At the LAK on r2SCAN geometries level, an H atom (neighbours Zn at 1.74 Å (which has 4 O), In at 1.98 Å (5 O), Zn at 2.10 Å (4 O); nearest O at 2.43 and 2.51 Å) at interstitial H (charge -1; as H on metal; nearest metals Zn at 1.7 Å, In at 2.0 Å, Zn at 2.1 Å, Ga at 2.7 Å and Ga at 3.4 Å) in amorphous InGaZnO4 (cooled at 270 K/ps) (remark: such values missed their lab check, which had only other elements; a learned potential made the glass; usually not the lowest form at this charge; the sign means little, as η is near 1) shows a nuclear quadrupole coupling constant C_Q of ²H of -0.035 MHz and an electric-field-gradient (EFG) asymmetry η of 0.95. At the HSE06 on r2SCAN geometries level, an H atom (neighbours In at 1.83 Å (which has 5 O), In at 1.86 Å (4 O); nearest O at 2.43 and 2.75 Å; H at 2.09 Å) at an O vacancy holding two H (charge 0; as two H on metals; the missing O was bonded to 4 In; nearest metals In at 1.8 Å, In at 2.4 Å, In at 2.5 Å, In at 3.1 Å and In at 3.7 Å) in a-In2O3 (remark: such values missed their lab check, which had only other elements; a learned potential made the glass) shows a nuclear quadrupole coupling constant C_Q of ²H of 0.070 MHz and an electric-field-gradient (EFG) asymmetry η of 0.28. At the LAK on r2SCAN geometries level, an H atom (of a hydroxyl; nearest O at 0.966 and 2.67 Å; its O has Zn at 2.03 Å (which has 4 O), Zn at 2.05 Å (4 O), Zn at 2.17 Å (3 O)) at an O vacancy holding two H (charge +2; as one H on metal and a hydroxyl; the missing O was bonded to 1 In, 2 Ga and 1 Zn; nearest metals Zn at 1.8 Å, In at 2.0 Å, Ga at 2.4 Å, Ga at 2.8 Å and Ga at 3.2 Å) in amorphous In-Ga-Zn oxide (In:Ga:Zn = 1:2:1) (remark: such values missed their lab check, which had only other elements; a learned potential made the glass; includes a lasting rearrangement of the glass) shows a nuclear quadrupole coupling constant C_Q of ²H of 0.307 MHz and an electric-field-gradient (EFG) asymmetry η of 0.04. At the HSE06 on r2SCAN geometries level, an H atom (neighbours Ga at 1.65 Å (which has 3 O), In at 1.93 Å (4 O); nearest O at 2.46 and 2.48 Å) at an O vacancy holding one H (charge -1; as H on metal; the missing O was bonded to 2 In and 1 Ga; nearest metals In at 2.0 Å, In at 2.0 Å, In at 3.4 Å, In at 3.4 Å and In at 3.5 Å) in amorphous In-Ga-O with In:Ga = 3:1 (remark: such values missed their lab check, which had only other elements; a learned potential made the glass; metals trap two of the electrons, and in HSE06 such forms are almost never as stable as charge +1) shows a nuclear quadrupole coupling constant C_Q of ²H of 0.082 MHz and an electric-field-gradient (EFG) asymmetry η of 0.13. According to DFT-r2SCAN, an H atom (neighbours Ga at 1.67 Å (which has 4 O), Ga at 1.83 Å (5 O); nearest O at 2.29 and 2.42 Å; H at 2.23 Å) at an O vacancy holding two H (charge 0; as two H on metals; the missing O was bonded to 4 Ga; nearest metals Ga at 1.6 Å, Ga at 2.1 Å, Ga at 2.3 Å, Ga at 2.3 Å and Ga at 3.2 Å) in amorphous In-Ga-O with In:Ga = 1:2 (remark: such values missed their lab check, which had only other elements; a learned potential made the glass) has a nuclear quadrupole coupling constant C_Q of ²H of 0.074 MHz and an electric-field-gradient (EFG) asymmetry η of 0.08. At the HSE06 on r2SCAN geometries level, an H atom (of a hydroxyl; nearest O at 0.977 and 1.91 Å; its O has Ga at 1.85 Å (which has 4 O), Zn at 2.03 Å (4 O), Zn at 2.47 Å (3 O)) at interstitial H (charge -1; as a hydroxyl; nearest metals Ga at 2.5 Å, Ga at 2.5 Å, Zn at 2.5 Å, Zn at 2.6 Å and Zn at 2.8 Å) in amorphous Ga-Zn-O with Ga:Zn = 1:1 (remark: such values missed their lab check, which had only other elements; a learned potential made the glass; metals trap two of the electrons, and in HSE06 such forms are almost never as stable as charge +1) shows a nuclear quadrupole coupling constant C_Q of ²H of 0.249 MHz and an electric-field-gradient (EFG) asymmetry η of 0.05. According to LAK on r2SCAN geometries, an H atom (neighbours Ga at 1.62 Å (which has 4 O), Ga at 1.83 Å (4 O); nearest O at 2.58 and 2.58 Å) at an O vacancy holding two H (charge 0; as two H on metals; the missing O was bonded to 3 Ga; nearest metals Ga at 1.8 Å, Ga at 1.8 Å, Ga at 2.5 Å, Ga at 3.1 Å and Ga at 3.5 Å) in amorphous Ga2O3 (remark: such values missed their lab check, which had only other elements; a learned potential made the glass) has a nuclear quadrupole coupling constant C_Q of ²H of 0.090 MHz and an electric-field-gradient (EFG) asymmetry η of 0.15. According to HSE06 on r2SCAN geometries, an H atom (of a hydroxyl; nearest O at 0.990 and 1.62 Å; its O has Ga at 1.86 Å (which has 4 O), Ga at 2.18 Å (5 O)) at interstitial H (charge -1; as a hydroxyl; nearest metals Ga at 2.5 Å, Ga at 2.6 Å, Ga at 2.6 Å, In at 2.9 Å and In at 2.9 Å) in amorphous In-Ga-Zn oxide (In:Ga:Zn = 2:3:1) (remark: such values missed their lab check, which had only other elements; a learned potential made the glass; it may ionize in a larger cell; metals trap two of the electrons, and in HSE06 such forms are almost never as stable as charge +1) has a nuclear quadrupole coupling constant C_Q of ²H of 0.213 MHz and an electric-field-gradient (EFG) asymmetry η of 0.05. At the HSE06 on r2SCAN geometries level, an H atom (neighbours Zn at 1.66 Å (which has 4 O), Zn at 1.68 Å (4 O); nearest O at 2.49 and 2.65 Å) at interstitial H (charge -1; as H on metal; nearest metals Zn at 1.7 Å, Zn at 1.7 Å, Ga at 2.5 Å, Zn at 3.0 Å and Ga at 3.2 Å) in amorphous 1:1:2 indium-gallium-zinc oxide (remark: such values missed their lab check, which had only other elements; a learned potential made the glass; usually not the lowest form at this charge) shows a nuclear quadrupole coupling constant C_Q of ²H of 0.066 MHz and an electric-field-gradient (EFG) asymmetry η of 0.27. According to DFT-r2SCAN, an H atom (of a hydroxyl; nearest O at 0.988 and 1.86 Å; its O has Ga at 1.89 Å (which has 4 O), Zn at 1.96 Å (4 O)) at interstitial H (charge +1; as a hydroxyl; nearest metals Ga at 2.3 Å, Zn at 2.6 Å, Ga at 2.7 Å, Zn at 2.9 Å and Zn at 3.1 Å) in amorphous Ga-Zn-O with Ga:Zn = 1:5 (remark: such values missed their lab check, which had only other elements; a learned potential made the glass) has a nuclear quadrupole coupling constant C_Q of ²H of 0.229 MHz and an electric-field-gradient (EFG) asymmetry η of 0.08. At the HSE06 on r2SCAN geometries level, an H atom (neighbours Zn at 1.64 Å (which has 4 O), In at 1.85 Å (5 O), Zn at 2.09 Å (3 O); nearest O at 2.66 and 2.68 Å; H at 2.23 Å) at an O vacancy holding two H (charge 0; as two H on metals; the missing O was bonded to 1 In and 3 Zn; nearest metals Zn at 1.9 Å, Zn at 1.9 Å, In at 2.1 Å, Zn at 2.2 Å and In at 3.6 Å) in amorphous In-Ga-Zn oxide (In:Ga:Zn = 5:1:6) (remark: such values missed their lab check, which had only other elements; a learned potential made the glass) shows a nuclear quadrupole coupling constant C_Q of ²H of 0.074 MHz and an electric-field-gradient (EFG) asymmetry η of 0.48. According to HSE06 on r2SCAN geometries, an H atom (neighbours Zn at 1.76 Å (which has 3 O), In at 1.93 Å (4 O); nearest O at 2.65 and 2.75 Å) at an O vacancy holding two H (charge +2; as one H on metal and a hydroxyl; the missing O was bonded to 1 In and 3 Zn; nearest metals In at 2.0 Å, Zn at 2.1 Å, Zn at 2.3 Å, Zn at 2.8 Å and Zn at 3.1 Å) in amorphous 3:1:1 indium-gallium-zinc oxide (remark: such values missed their lab check, which had only other elements; a learned potential made the glass) has a nuclear quadrupole coupling constant C_Q of ²H of 0.063 MHz and an electric-field-gradient (EFG) asymmetry η of 0.14. At the HSE06 on r2SCAN geometries level, an H atom (neighbours In at 1.74 Å (which has 4 O); nearest O at 2.55 and 2.84 Å) at an O vacancy holding one H (charge -1; as H on metal; the missing O was bonded to 2 In and 1 Ga; nearest metals Ga at 1.5 Å, In at 1.7 Å, In at 2.3 Å, Ga at 3.8 Å and In at 3.9 Å) in amorphous In-Ga-Zn oxide (In:Ga:Zn = 2:1:1) (remark: such values missed their lab check, which had only other elements; a learned potential made the glass; metals trap two of the electrons, and in HSE06 such forms are almost never as stable as charge +1) shows a nuclear quadrupole coupling constant C_Q of ²H of 0.057 MHz and an electric-field-gradient (EFG) asymmetry η of 0.10. According to DFT-r2SCAN, an H atom (of a hydroxyl; nearest O at 0.971 and 2.00 Å; its O has In at 2.19 Å (which has 6 O), In at 2.19 Å (7 O), In at 2.40 Å (6 O)) at interstitial H (charge -1; as a hydroxyl; nearest metals Ga at 2.4 Å, In at 2.4 Å, Zn at 2.6 Å, In at 2.8 Å and In at 3.1 Å) in amorphous 10:1:1 indium-gallium-zinc oxide (remark: such values missed their lab check, which had only other elements; a learned potential made the glass; metals trap two of the electrons, and in HSE06 such forms are almost never as stable as charge +1; includes a lasting rearrangement of the glass) has a nuclear quadrupole coupling constant C_Q of ²H of 0.272 MHz and an electric-field-gradient (EFG) asymmetry η of 0.06. According to HSE06 on r2SCAN geometries, an H atom (of a hydroxyl; nearest O at 1.022 and 1.50 Å; its O has Ga at 1.94 Å (which has 5 O), In at 2.18 Å (6 O), In at 2.54 Å (6 O)) at interstitial H (charge +1; as a hydroxyl; nearest metals Ga at 2.4 Å, Ga at 2.5 Å, In at 2.5 Å, In at 2.6 Å and Ga at 3.1 Å) in amorphous In-Ga-O with In:Ga = 1:1 (remark: such values missed their lab check, which had only other elements; a learned potential made the glass) has a nuclear quadrupole coupling constant C_Q of ²H of 0.142 MHz and an electric-field-gradient (EFG) asymmetry η of 0.06. According to DFT-r2SCAN, an H atom (of a hydroxyl; nearest O at 0.988 and 1.71 Å; its O has In at 2.17 Å (which has 6 O), In at 2.24 Å (6 O), In at 2.28 Å (6 O)) at interstitial H (charge +1; as a hydroxyl; nearest metals In at 2.3 Å, Ga at 2.6 Å, In at 2.6 Å, In at 2.7 Å and Ga at 2.9 Å) in amorphous 2:2:1 indium-gallium-zinc oxide (remark: such values missed their lab check, which had only other elements; a learned potential made the glass) has a nuclear quadrupole coupling constant C_Q of ²H of 0.223 MHz and an electric-field-gradient (EFG) asymmetry η of 0.04. According to DFT-r2SCAN, an H atom (neighbours Ga at 1.55 Å (which has 3 O), Zn at 1.98 Å (3 O); nearest O at 2.44 and 2.56 Å; H at 2.29 Å) at an O vacancy holding two H (charge 0; as two H on metals; the missing O was bonded to 2 Ga and 2 Zn; nearest metals Zn at 1.8 Å, Ga at 2.0 Å, Ga at 2.1 Å, Zn at 2.3 Å and Ga at 3.3 Å) in amorphous Ga-Zn oxide (Ga:Zn = 5:1) (remark: such values missed their lab check, which had only other elements; a learned potential made the glass) has a nuclear quadrupole coupling constant C_Q of ²H of 0.087 MHz and an electric-field-gradient (EFG) asymmetry η of 0.07. According to HSE06 on r2SCAN geometries, an H atom (of a hydroxyl; nearest O at 0.988 and 1.84 Å; its O has Ga at 1.91 Å (which has 4 O), Zn at 1.92 Å (4 O)) at interstitial H (charge +1; as a hydroxyl; nearest metals Zn at 2.2 Å, Ga at 2.5 Å, Ga at 2.8 Å, Zn at 2.8 Å and In at 3.0 Å) in amorphous 3:1:2 indium-gallium-zinc oxide (remark: such values missed their lab check, which had only other elements; a learned potential made the glass) has a nuclear quadrupole coupling constant C_Q of ²H of 0.231 MHz and an electric-field-gradient (EFG) asymmetry η of 0.04. According to DFT-r2SCAN, an H atom (of a hydroxyl; nearest O at 0.966 and 2.18 Å; its O has Zn at 2.08 Å (which has 5 O), Zn at 2.15 Å (5 O), In at 2.32 Å (6 O)) at interstitial H (charge +1; as a hydroxyl; nearest metals Zn at 2.5 Å, Zn at 2.5 Å, Zn at 2.5 Å, In at 2.6 Å and Zn at 3.1 Å) in amorphous In-Ga-Zn oxide (In:Ga:Zn = 1:3:6) (remark: such values missed their lab check, which had only other elements; a learned potential made the glass) has a nuclear quadrupole coupling constant C_Q of ²H of 0.304 MHz and an electric-field-gradient (EFG) asymmetry η of 0.03. According to HSE06 on r2SCAN geometries, an H atom (neighbours In at 1.85 Å (which has 5 O); nearest O at 2.54 and 2.59 Å) at interstitial H (charge -1; as H on metal; nearest metals In at 1.9 Å, Ga at 2.4 Å, In at 2.6 Å, Ga at 2.9 Å and In at 3.0 Å) in amorphous In-Ga-O with In:Ga = 2:1 (remark: such values missed their lab check, which had only other elements; a learned potential made the glass; usually not the lowest form at this charge) has a nuclear quadrupole coupling constant C_Q of ²H of 0.045 MHz and an electric-field-gradient (EFG) asymmetry η of 0.15. According to LAK on r2SCAN geometries, an H atom (neighbours Zn at 1.78 Å (which has 4 O), In at 1.93 Å (5 O), Zn at 2.01 Å (4 O); nearest O at 2.31 and 2.56 Å) at interstitial H (charge -1; as H on metal; nearest metals Zn at 1.8 Å, In at 1.9 Å, Zn at 2.0 Å, Zn at 3.0 Å and In at 3.1 Å) in amorphous In-Zn-O with In:Zn = 1:1 (remark: such values missed their lab check, which had only other elements; a learned potential made the glass; it may ionize in a larger cell; usually not the lowest form at this charge) has a nuclear quadrupole coupling constant C_Q of ²H of 0.053 MHz and an electric-field-gradient (EFG) asymmetry η of 0.31. At the LAK on r2SCAN geometries level, an H atom (neighbours In at 2.00 Å (which has 5 O), In at 2.09 Å (4 O); nearest O at 2.56 and 2.57 Å) at interstitial H (charge -1; as H on metal; nearest metals In at 2.0 Å, In at 2.1 Å, Zn at 2.4 Å, Zn at 2.6 Å and Zn at 2.7 Å) in amorphous In-Zn oxide (In:Zn = 1:3) (remark: such values missed their lab check, which had only other elements; a learned potential made the glass; usually not the lowest form at this charge) shows a nuclear quadrupole coupling constant C_Q of ²H of 0.043 MHz and an electric-field-gradient (EFG) asymmetry η of 0.13. According to HSE06 on r2SCAN geometries, an H atom (neighbours Zn at 1.63 Å (which has 3 O), Ga at 1.78 Å (5 O); nearest O at 2.55 and 2.57 Å) at interstitial H (charge -1; as H on metal; nearest metals Zn at 1.6 Å, Ga at 1.8 Å, In at 3.0 Å, Zn at 3.5 Å and In at 3.5 Å) in amorphous 2:1:2 indium-gallium-zinc oxide (remark: such values missed their lab check, which had only other elements; a learned potential made the glass; usually not the lowest form at this charge; includes a lasting rearrangement of the glass) has a nuclear quadrupole coupling constant C_Q of ²H of 0.075 MHz and an electric-field-gradient (EFG) asymmetry η of 0.22. At the DFT-r2SCAN level, an H atom (of a hydroxyl; nearest O at 0.977 and 1.86 Å; its O has Zn at 1.89 Å (which has 4 O), Zn at 1.93 Å (4 O)) at interstitial H (charge +1; as a hydroxyl; nearest metals Zn at 2.4 Å, Zn at 2.5 Å, Zn at 2.6 Å, In at 2.8 Å and In at 3.6 Å) in amorphous In-Ga-Zn oxide (In:Ga:Zn = 4:2:3) (remark: such values missed their lab check, which had only other elements; a learned potential made the glass; includes a lasting rearrangement of the glass) shows a nuclear quadrupole coupling constant C_Q of ²H of 0.253 MHz and an electric-field-gradient (EFG) asymmetry η of 0.08.